First-principles data

At the PBE level, a cadmium-on-gallium substitution in ordered Mo3Ga0.5Al0.5 [Pm-3] (1 out of 4) shows a N(E) within ~0.4 eV of EF of 0.445 states/eV per atom. At the HSE06@PBE level, GeSi2N4 [P2_1/m] shows a calculated minimum direct band gap of 5.370 eV.